First-principles data

We ran r²SCAN on AlIn₂BAs₄ [Amm2] and found that its E_f is -0.17 eV atom⁻¹.